DFT results

Within r2SCAN+rVV10, ordered Cd$_{0.5}$Zn$_{0.5}$Se$_{0.5}$S$_{0.5}$ in R3m is found to have a net magnetic moment of 0.0 μB/atom. the CaSnO$_{3}$ (100) surface in I4/mcm was studied in r2SCAN (remark: perhaps lowered by a distortion), where its surface energy equals 1.3 J/m2. Within r2SCAN, Zn$_{4}$OSe$_{3}$ in P-43m (temperature: 300, carriers: holes, doping: 19) is found to have a peak figure of merit with holes at 300 K for an assumed lattice of 0.29. CaGa$_{2}$ in P6$_{3}$/mmc was studied in fully quasi-harmonic phonons in HSE06 (with r2SCAN's k-mesh correction), where its mean linear thermal expansion at 300 K in the full quasi-harmonic approximation by HSE06 equals 21.3 10⁻⁶/K. ZrReSi in P-62m (spin-orbit: if heavy) was studied in the Boltzmann equation for a metal (on r2SCAN's electron-phonon coupling, with PBEsol's spin-orbit correction), where its phonon-limited resistivity at 300 K in r2SCAN, with any correction for spin-orbit coupling equals 60.20 μΩ cm, its phonon-limited resistivity at 300 K along the best direction in r2SCAN, with any correction for spin-orbit coupling equals 30.29 μΩ cm, its ratio of the highest to the lowest resistivity by direction in r2SCAN, with any correction for spin-orbit coupling equals 3.93, its mean free path of electrons at 300 K in r2SCAN, with any correction for spin-orbit coupling equals 6.3 nm, its Drude lifetime of the electrons at 300 K in r2SCAN, with any correction for spin-orbit coupling equals 17.3 fs and its resistivity at 300 K of a square wire 8 nm wide in r2SCAN, with any correction for spin-orbit coupling equals 40.6 μΩ cm. Within r2SCAN+rVV10, the Na$_{2}$H$_{4}$Te$_{2}$O$_{7}$ (010) surface in P-1 is found to have a surface energy of 0.4 J/m2. Within HSEsol, GaAl3Sb4 in P-43m (remark: without LO-TO splitting) is found to have a highest zone-center phonon frequency of 341 cm-1. Within a photodiode's simulation (drift-diffusion, with HSE06's gap and AMSET on r2SCAN's bands), Ca2Al2O5 in Ima2 is found to have a photodiode bandwidth of 5.53 GHz, a bandwidth-efficiency product of 5.53 GHz, a saturation current density of 602.8 A/cm² and a quantum efficiency at 193 nm of 100 %. Within r2SCAN, Mo2Be in I4/mcm is found to have a shear modulus of 137 GPa and a Young's modulus of 345 GPa. zinc-blende BeSe was studied in strained cells' stresses (r2SCAN+rVV10), where its longitudinal modulus, as AMSET was given it equals 158 GPa. the Ti$_{5}$Sn$_{2}$ (0001) surface in R-3m was studied in r2SCAN, where its work function equals 3.5 eV. Ta$_{3}$Al in Pm-3n was studied in revTPSS, where its net magnetic moment equals 0.0 μB/atom. Within r2SCAN, K$_{2}$Mg$_{2}$Si$_{2}$O$_{7}$ in P-31m is found to have an electronic permittivity of 2.79, a lowest optical vibration at Γ of 135 cm⁻¹ and a highest vibration at Γ, with the longitudinal shift of 1017 cm⁻¹. huntite-type DyAl$_{3}$(BO$_{3}$)$_{4}$ was studied in r2SCAN, where its shear modulus equals 92 GPa and its Young's modulus equals 239 GPa. Ta$_{2}$Al$_{4}$C$_{5}$ in R-3m was studied in linear response in r2SCAN, where its electron-phonon coupling λ equals 0.94. ordered Cd$_{0.25}$Zn$_{0.75}$Se in Pmn2$_{1}$ was studied in HSE06, where its formation energy equals -0.8 eV/atom. Within r2SCAN+U, BaY2CoO5 in P21/c (temperature: 300) is found to have a share of the heat-carrying phonons' scattering that is by four-phonon collisions at 300 K by the Boltzmann equation in r2SCAN+U of 6.7 % and a free path beyond which half of the heat is carried at 300 K by the Boltzmann equation in r2SCAN+U of 26.0 nm. YPt$_{5}$Al$_{2}$ in I4/mmm was studied in r2SCAN, where its bulk modulus equals 190 GPa. Within r2SCAN with independent particles and HSE06's gap, at long wavelengths, Sr(N$_{3}$)$_{2}$ in Fddd is found to have a long-wave birefringence by independent particles of 0.602 and a long-wave refractive index by independent particles of 1.84. Within r2SCAN+rVV10, for one domain at 0 K, YAgTe$_{2}$ in P-42$_{1}$m is found to have a size of the longitudinal piezoelectric coefficient d along c of 0.0 pC/N. Within r2SCAN+rVV10, Ag$_{2}$CdSnTe$_{3}$S in Cm is found to have a bulk modulus of 46 GPa. Within the Boltzmann equation for a metal (on r2SCAN's electron-phonon coupling, with PBEsol's spin-orbit correction), Sc$_{3}$SbTe$_{2}$ in R-3m (spin-orbit: if heavy) is found to have a phonon-limited resistivity at 300 K of 31.37 μΩ cm, a phonon-limited resistivity at 300 K along the best direction in r2SCAN, with any correction for spin-orbit coupling of 27.88 μΩ cm, a ratio of the highest to the lowest resistivity by direction in r2SCAN, with any correction for spin-orbit coupling of 1.20, a mean free path of electrons at 300 K in r2SCAN, with any correction for spin-orbit coupling of 7.3 nm, a Drude lifetime of the electrons at 300 K in r2SCAN, with any correction for spin-orbit coupling of 15.6 fs and a resistivity at 300 K of a square wire 8 nm wide in r2SCAN, with any correction for spin-orbit coupling of 48.0 μΩ cm. Within r2SCAN, the Hf$_{2}$Si (112) surface in I4/mcm is found to have a work function of 3.5 eV. Ag$_{6}$SiO$_{4}$(SO$_{4}$) in I4$_{1}$/amd was studied in HSE06, where its calculated least direct gap equals 0.91 eV.